* Al2 O6 Sr1 Zr1 (space group P4/mmm): mBJ m<sub>e</sub>* 0.82 mₑ
* Br2 C4 F6 Te1 (space group C2/c), fixed C<sub>4</sub>Cl<sub>2</sub>F<sub>6</sub>Te cell: r2SCAN+D4 m<sub>e</sub>* 3.41 mₑ
* Al4GaNP4 (space group Imm2), +2% uniaxial strain along [001]: r2SCAN meta-GGA m<sub>e</sub>* 0.24 mₑ
* Cs2 Hg1 Se2 (space group C2/m): DFT (PBEsol) m<sub>e</sub>* 0.37 mₑ
* Cu2 O2 Sr1 (space group I4<sub>1</sub>/amd), +0.75% axial strain in the [110] direction: DFT-LDA (remark: doubtful: the differences between the cells may be largely numerical noise or rounding) m<sub>e</sub>* 1.16 mₑ
* KSnH (space group P21/m): BEEF-vdW m<sub>e</sub>* 0.12 mₑ
* Al2 Lu1 O6 Y1 (space group P-3m1), -1% axial strain in the [1-100] direction: DFT (PBEsol) m<sub>e</sub>* 0.38 mₑ
* 21H-SiC (space group P3m1): r2SCAN meta-GGA m<sub>e</sub>* 0.48 mₑ [measured: SiC (α, wurtzite, P63mc): electron mass = 0.6 m_e]
* C<sub>3</sub>H<sub>3</sub>IN<sub>2</sub>O<sub>3</sub> (space group P2<sub>1</sub>/m): DFT-LDA m<sub>e</sub>* 4.90 mₑ
* Ca1 Cl6 Na1 Sb1 (space group P312): r2SCAN meta-GGA m<sub>e</sub>* 1.23 mₑ
* Cl6 Cs1 Hg1 Sc1 (space group P312): r2SCAN meta-GGA m<sub>e</sub>* 1.10 mₑ
* hexagonal cadmium selenide, +1.2% axial strain in the [1-100] direction: r2SCAN meta-GGA m<sub>e</sub>* 0.10 mₑ [measured: unstrained CdSe (wurtzite, P63mc): electron mass = 0.13 m_e (300 K)]